Computed values

According to hybrid DFT (HSE06), Si substituting for Ge (5-fold site) in LaCuNiGe2 (Cmme) (1 in 12) has a ΔE_sub of 0.06 eV. According to DFT-PBEsol, Ir-site Ru (Ru_Ir) in hexagonal IrSb (P63/mmc, #194) (1 of 24 replaced) has a ΔE_sub of 0.20 eV. According to rev-vdW-DF2, Ti substituting for Sc in Sc2Ir6B (Fm-3m) (1 in 8) (remark: doubtful: it includes the strain energy of another functional's geometry) has a ΔE_sub of 0.06 eV. At the PET-OMat-S (machine-learned potential) level, Cs-site K (K_Cs) in cubic Br6Cs2Np (Fm-3m, #225) (1 of 8 replaced) shows a ΔE_sub of 0.47 eV. According to WC, Y substituting for Ba in BaTiO3 (Amm2) (1 in 8) (remark: doubtful: it includes the strain energy of another functional's geometry) has a ΔE_sub of -0.36 eV. At the hybrid DFT (HSE06) level, O-site F (F_O) in cubic OY4 (Pm-3m, #221) (1 of 8 replaced) (remark: doubtful: it includes the strain energy of another functional's geometry) shows a ΔE_sub of 0.42 eV. At the DFT (LDA) level, Pb-site In (In_Pb) in trigonal OPb2Ti6 (P-3m1, #164) (1 of 6 replaced) (remark: doubtful: it includes the strain energy of another functional's geometry) shows a ΔE_sub of -0.14 eV. At the hybrid DFT (HSE06) level, Ti substituting for Zr in ScZr4 (C2/m) (1 in 24) shows a ΔE_sub of 0.21 eV.